First-principles data

[HSE06 ΔSCF on r2SCAN geometries] glassy InGaZnO4, Ga atom (with a share of the trapped electrons; neighbours O at 1.88, 1.90, 2.05 and 2.16 Å; nearest metal Zn at 2.91 Å; 1.86 Å from the defect) at an O vacancy (charge 0; the missing O was bonded to 1 In, 1 Ga and 1 Zn; nearest metals Zn at 1.6 Å, Ga at 1.9 Å, In at 1.9 Å, Ga at 2.6 Å and Ga at 3.0 Å) (remark: not checked against measurements; a learned potential made the glass): Ga 2p core-level binding energy shift relative to the Ga average in the defect-free film = -0.56 eV
[r2SCAN ΔSCF] wurtzite GaN in P63mc, vacancy–As defect pair (V_N–As_N), charge -1, atom: Ga with 2 N at 1.99 Å, 1 As at 2.33 Å and 1 Ga at 2.46 Å, 1.7 Å from the defect (remark: such values missed their lab check, which had only other elements): Ga 2p core-electron binding energy shift (ΔCEBE) relative to the pristine lattice = -0.92 eV, initial-state component of the gallium 2p XPS chemical shift, referenced to the defect-free host = -0.35 eV, final-state contribution to the Ga 2p core-level shift relative to the perfect crystal = -0.57 eV
[LAK ΔSCF on r2SCAN geometries] amorphous In-Ga-O with In:Ga = 1:5, metal with a share of the trapped electrons at an O vacancy holding one H (charge -1; with two electrons trapped on metals) (remark: not checked against measurements; a learned potential made the glass; without the cell's charged background, about 0.2 eV higher per unit of positive charge; some sites include a lasting rearrangement of the glass; most sites are probably less stable than at charge +1): mean Ga 2p core-level binding-energy shift over 7 Ga sites (relative to the Ga mean in the defect-free film) = -0.48 eV, minimum Ga 2p core-level binding-energy shift over 7 Ga sites (relative to the Ga mean in the defect-free film) = -0.85 eV, highest Ga 2p core-level shift among 7 Ga sites, relative to the mean Ga 2p binding energy of the defect-free film = -0.34 eV
[LAK ΔSCF on r2SCAN geometries] amorphous In-Ga-Zn oxide (In:Ga:Zn = 2:1:3), Ga atom (neighbours O at 1.84, 1.85 and 1.86 Å; H at 1.61 Å; nearest metal In at 3.03 Å; 1.61 Å from the defect) at an O vacancy holding two H (charge 0; as two H on metals; the missing O was bonded to 1 In, 1 Ga and 2 Zn; nearest metals Ga at 1.9 Å, Zn at 2.1 Å, Zn at 2.1 Å, In at 2.4 Å and Zn at 3.3 Å) (remark: not checked against measurements; a learned potential made the glass): Ga 2p core-level binding energy shift relative to the Ga average in the defect-free film = 0.09 eV
[r2SCAN ΔSCF on HSE06 geometries] GaN with SiO2 films on its polar faces, Ga atom (bonded to 1 H at 1.54 Å and 3 O at 1.87 to 1.92 Å; bonded to the added H; 2.2 Å into the amorphous SiO2 from the interface at the N face (000-1) of GaN) at interstitial H (charge -1; 3.7 Å into the amorphous SiO2 from the interface at the N face (000-1) of GaN) in a stack (remark: atoms' shifts narrowly missed their lab check; one small model of the interface; includes this model's interface dipole; not converged with the cell's size): EB(Ga 2p) − ⟨EB⟩(Ga 2p inside defect-free GaN) = -0.65 eV
[r2SCAN ΔSCF] glassy Ga2O3, Ga atom (with a share of the trapped electrons; neighbours O at 1.87, 1.87 and 1.88 Å; nearest metal Ga at 2.38 Å; 4.71 Å from the defect) at interstitial H (charge -1; as a hydroxyl; nearest metals Ga at 2.4 Å, Ga at 2.4 Å, Ga at 2.8 Å, Ga at 3.0 Å and Ga at 3.3 Å) (remark: not checked against measurements; a learned potential made the glass; metals trap two of the electrons, and in HSE06 such forms are almost never as stable as charge +1; includes a lasting rearrangement of the glass; without the cell's charged background, about 0.2 eV higher per unit of positive charge): Ga 2p core-level binding energy shift relative to the Ga average in the defect-free film = -0.64 eV
[r2SCAN ΔSCF] amorphous In-Ga-Zn oxide (In:Ga:Zn = 1:3:2), Ga atom (neighbours O at 1.80, 1.82, 1.83 and 1.84 Å; nearest metal Ga at 3.04 Å), defect-free, quenched sample 1 (remark: not checked against measurements; a learned potential made the glass): Ga 2p core-level binding energy shift relative to the Ga average in the defect-free film = -0.18 eV
[HSE06 ΔSCF on r2SCAN geometries] a-InGaZnO (In:Ga:Zn = 2:1:2), Ga atom (neighbours O at 1.89, 1.90, 1.93 and 1.96 Å; H at 1.74 Å; nearest metal Zn at 2.78 Å; 1.74 Å from the defect) at interstitial H (charge -1; as H on metal; nearest metals Ga at 1.7 Å, Ga at 1.8 Å, In at 2.7 Å, Zn at 3.0 Å and Ga at 3.3 Å) (remark: not checked against measurements; a learned potential made the glass; usually not the lowest form at this charge; without the cell's charged background, about 0.2 eV higher per unit of positive charge): Ga 2p core-level binding energy shift relative to the Ga average in the defect-free film = -0.08 eV